Calculated properties

Within r2SCAN+rVV10, butanal adsorbed on hydroxylated monoclinic ZrO2(-111), with 4.5 bridging OH per nm² (coverage 0.75 per nm², intact) (remark: a bond of the surface opens) is found to have a shortest O_ads–Zr_surf bond distance of 2.05 Å, a shortest C_ads–O_surf bond distance of 1.49 Å, a largest adsorption-induced change in C-O bond length of 0.152 Å, a largest C-C bond length change upon adsorption of 0.022 Å and a largest adsorption-induced change in C-H bond length of -0.018 Å.